DFT results

NbRuGe (Pnma); r²SCAN; CIE L*: 79; a* (CIELAB colour): 0.00; color parameter b*: 2; CIELAB chroma C*: 2
GaVS2 (P-6m2); r²SCAN; CIE L*: 77; a* (CIELAB colour): -2; color parameter b*: -6; CIELAB chroma C*: 6
ScCdSn (Cmmm); r²SCAN; CIE L*: 82; a* (CIELAB colour): -1; color parameter b*: 3; CIELAB chroma C*: 3
Ca3Ag9In2 (Immm); r²SCAN; CIE L*: 91; a* (CIELAB colour): -1; color parameter b*: 5; CIELAB chroma C*: 5